Computed values

[B2GP-PLYP-D3(BJ)//ωB97X-D3(BJ)] the gas-phase dissociation AlH(SH) → Al(SH) + H (remark: not checked against measurements): dissociation energy at 0 K = 1.75 eV
[B2GP-PLYP-D3(BJ)//ωB97X-D3(BJ)] gas-phase FSO3H fragmentation yielding SO2F and OH, parent molecule: fluorosulfonic acid (remark: not checked against measurements): dissociation energy at 0 K = 3.79 eV
[PBE0-D3(BJ)//ωB97X-D3(BJ)] removal of one iodine atom from an isolated TaOI molecule to leave TaO (remark: not checked against measurements; includes a large, rough spin-orbit shift; a ground state's spin is unsure): dissociation energy at 0 K = 3.15 eV
[r²SCAN-D4//ωB97X-D3(BJ)] gas-phase dissociation HfCp2(NH2)2 → HfCp2(NH2) + NH2 (remark: not checked against measurements): dissociation energy at 0 K = 3.53 eV
[r²SCAN-D4//ωB97X-D3(BJ)] removal of one hydrogen atom from an isolated AlH3 molecule to leave AlH2 (remark: not checked against measurements): dissociation energy at 0 K = 3.41 eV
[ωB97M-V//ωB97X-D3(BJ)] the gas-phase dissociation GeH3(NHtBu) → GeH2(NHtBu) + H (remark: not checked against measurements): dissociation energy at 0 K = 3.37 eV
[ωB97M-V//ωB97X-D3(BJ)] removal of one oxygen atom from an isolated NbOBr molecule to leave NbBr (remark: not checked against measurements): dissociation energy at 0 K = 7.42 eV
[B2GP-PLYP-D3(BJ)//ωB97X-D3(BJ)] gas-phase dissociation Ga(OMe)3 → Ga(OMe)2 + OCH3 (remark: not checked against measurements): dissociation energy at 0 K = 3.76 eV